Simulation summary

Q: What does hybrid DFT (HSE06) give for BaMg2P2O8 (space group R-3, no. 148)?
A: The ΔHf is -2.84 eV atom⁻¹.

Task: estimate the DFT (PBEsol) result for a trirutile nickel antimonate(100) slab (9.3 Å slab).
Answer: magnetic moment per atom 0.22 μB per atom

Task: estimate the DFT (PBEsol) result for a Ta6Co7(10-11) slab (space group R-3m, no. 166) (4.1 Å slab).
Answer: surface energy σ 3.28 J m⁻²

Q: What does DFT (PBEsol) give for a Ba dopant on an Y site (BaY) in KYSiS4 (space group P21, no. 4) (1/4 substitution)?
A: The substitution energy is 2.04 eV.

Q: What does hybrid DFT (HSE06) give for ScZnCrO4 (space group Imma, no. 74)?
A: The theoretical widest DOS gap near the Fermi level EF is 4.435 eV, the theoretical energy separation between the highest filled and lowest empty states is 4.435 eV and the largest on-site spin moment is 2.604 μ_B.

Task: estimate the DFT (PBEsol) result for a (10-11) film of Au4InGa2 (thickness t ≈ 11 Å (ordered-cell indices), Sn substitution at the outermost Ga sites).
Answer: average nearest-neighbour interatomic distance 2.627 Å, thickness between the outermost atoms 10.09 Å and shortest interatomic distance between a substituted site and the remainder of the film 2.703 Å

Q: What does rev-vdW-DF2 give for La3RhAl3Sn2 (space group P-62m, no. 189)?
A: The theoretical band gap is 0.00 eV.

Q: What does DFT (PBEsol) give for PbGeN6Br2 (space group Pm, no. 6)?
A: The average bond length from Pb to its 5 closest atoms is 2.726 Å and the average bond length from Ge to its 5 closest atoms is 2.636 Å.

Task: estimate the hybrid DFT (HSE06) result for a NiAgBi2(11-20) slab (space group P-3m1, no. 164) (12.9 Å slab) (remark: doubtful: it includes the strain energy of another functional's geometry).
Answer: surface energy σ 0.65 J m⁻²

Q: What does DFT (PBEsol) give for a KTlSe2(101) slab (space group I4/mcm, no. 140) (13.2 Å slab)?
A: The surface energy σ is 0.36 J m⁻².

Task: estimate the DFT (r2SCAN) result for Ti6CN2 (space group P42/mnm, no. 136).
Answer: mean density of states in a window of roughly ±0.4 eV centred on EF 0.502 states/eV per atom

Task: estimate the PET-MAD-S 1.6 (machine-learned potential) result for Mg4RhCu (space group I422).
Answer: G_VRH 27.71 GPa, E_VRH 72.58 GPa, second-order elastic constant C11 89.89 GPa, second-order elastic constant C12 68.12 GPa, second-order elastic constant C13 34.94 GPa and second-order elastic constant C33 115.6 GPa

Task: estimate the DFT (PBEsol) result for the (100) surface of LaPd7As2 (space group I4/mmm) (4.1 Å film).
Answer: surface energy σ 1.25 J m⁻²

Task: estimate the hybrid DFT (HSE06) result for an Au3GeSb(010) slab (space group P-1, no. 2) (18.7 Å slab).
Answer: work function 4.74 eV

Q: What does DFT (PBEsol) give for MnRhCoGa (space group F-43m, no. 216)?
A: The bulk modulus B is 215 GPa.

Q: What does PBEsol+D3(BJ) give for a neutral P-site vacancy (VP) (site 3 of 3) in In8P3Sb5 (space group R3m, no. 160) (48-atom host supercell, chemical potentials taken from the elemental phases) (remark: doubtful: it includes the strain energy of another functional's geometry)?
A: The E_form is 2.34 eV.

Task: estimate the DFT (PBEsol) result for O substituting for F in LiNbF6 (space group R-3) (16.7% O).
Answer: length of lattice vector a 5.512 Å, lattice constant c 13.48 Å, average nearest-neighbor distance at the 2-coordinate dopant site 2.017 Å and per-atom volume change ΔV/V0 -0.382 %

Q: What does r2SCAN+D3(BJ) give for a MgZn2O3(11-20) slab (space group P-3m1, no. 164) (4.5 Å slab)?
A: The ionisation energy is 4.56 eV.

Task: estimate the hybrid DFT (HSE06) result for neutral Ge on the Cu site (GeCu) (4-fold site) in Y2Cu3GaGe4 (space group P-4m2, no. 115) (supercell of 30 atoms).
Answer: mean density of states in a window of roughly ±0.4 eV centred on EF 0.245 states/eV per atom

Q: What does DFT (PBEsol) give for a CsNaZnS2(001) slab (space group C2/c, no. 15) (8.2 Å slab)?
A: The electron affinity χ is 2.29 eV.

Task: estimate the DFT (r2SCAN) result for a Ca dopant on a Sr site (CaSr) in BaSrAl4 (space group F-43m, no. 216) (1/4 substitution).
Answer: mean density of states in a window of roughly ±0.4 eV centred on EF 0.477 states/eV per atom

Task: estimate the DFT (PBEsol) result for Cd on a lattice site (CdW) in bcc tungsten (1/32 substitution).
Answer: substitution energy 2.06 eV

Q: What does DFT (r2SCAN) give for a HfW3C4(010) slab (space group C2/m, no. 12) (6.2 Å slab)?
A: The work function is 4.15 eV.

Q: What does vdW-DF3-opt1 give for the (11-20) surface of HgZn2S2Se (space group R3m) (7.9 Å film) (remark: doubtful: it includes the strain energy of another functional's geometry)?
A: The surface energy σ is 0.33 J m⁻².